crystal; space group; system; functional; e²qQ/h for ⁶⁹Ga [MHz]; Voronoi spin population of the atom [electrons]
α-GaN; -; hydrogen interstitial complexed with a native nitrogen interstitial (H_i–N_i), charge +1, spin 1/2, about C1 symmetry, nucleus: Ga with 4 N at 1.89 to 1.99 Å, 2.73 Å from the atom with the most spin; DD-PBE0 on HSE06 geometries; 49.6; 0.022
β-Ga2O3; C2/m; Cu on Ga's site, charge -1, spin 1/2, on the Ga site with 6 O at a mean 2.00 Å, about C1 symmetry, nucleus: Ga with 4 O at 1.82 to 1.88 Å, 3.32 Å from the atom with the most spin, mean of 2 alike; DD-PBE0 on HSE06 geometries; 16.8; 0.003